DFT results

crystal & system & theory & remark & result \\
\hline
clean Si-Co-Si trilayer-terminated CoSi2(111) & intact adsorbed H2O, surface coverage 0.91 nm⁻² & r²SCAN on r²SCAN+rVV10 geometries & - & work function with the adsorbate 4.64 eV \\
a-InGaZnO (In:Ga:Zn = 4:2:3) & Zn atom (bonded to 4 O at 1.93 to 2.05 Å), defect-free, melt-quenched sample 1 & r²SCAN & such values missed their lab check; a learned potential made the glass & quadrupole coupling C_Q of ⁶⁷Zn -17.5 MHz; field-gradient asymmetry η 0.66 \\
H-terminated Si(001)-(2×1) except at the reaction site & reaction GeH3* + H* → GeH2* + H2(g) (elimination from an adsorbed fragment; the group's H leaves with the other site's H) at the two atoms of one dimer (Ge-GeH3 and Ge-H), surface cell area 2.36 nm² & HSE06-D3(BJ)//r²SCAN+rVV10 with a CCSD(T) cluster correction & not checked against measurements; the path's product lies well above the lowest & reaction energy (to the adsorbed products, before desorption) 2.24 eV \\
monoclinic (P21/c) Hf0.5Zr0.5O2 with Y on 12.5% of the cation sites, Ti on 6.25% of the cation sites and compensating vacancies on 3.12% of the O sites & stress-free, one quasi-random Hf13Zr13Y4Ti2O62 cell & LDA & not checked against measurements & energy relative to the polar Pca21 phase -16.2 meV per formula unit \\
GaBr⁺ + H + 2e⁻ channel in electron ionization of gaseous GaHBr & - & PBE0-D3(BJ)//ωB97X-D3(BJ) & not checked against measurements & thermochemical threshold energy at 0 K 10.51 eV \\
Si(100)-(2×1), with one H on each dimer atom & etch step (*Si)SiCl3 → *SiCl + SiCl2(g) (SiCl2 leaving; once the site has reacted with 2 HCl), 1.18 nm² cell & RPBE//r²SCAN+rVV10 & r2SCAN+rVV10 missed its lab check on barriers & activation barrier 1.49 eV; reverse barrier (from the adsorbed products) 0.60 eV; overall barrier (largest rise from any state to a later one, desorption included) 1.49 eV \\
gas-phase ion-pair formation e⁻ + InCl2(dmp) → InCl2⁻ + dmp⁺ (rearranged) + e⁻ & dmp: 3-dimethylaminopropyl & PBE0-D3(BJ)//ωB97X-D3(BJ) & not checked against measurements & thermochemical threshold energy at 0 K 5.22 eV \\
Y-doped wurtzite Zn0.67Mg0.33O with Y on 4.17% of cation sites and charge-compensating vacancies on 2.08% of cation sites & 0 GPa, Zn29Mg16Y2O48 quasirandom supercell, single configuration & PBEsol & not checked against measurements & electromechanical coupling kt² 15.3 % \\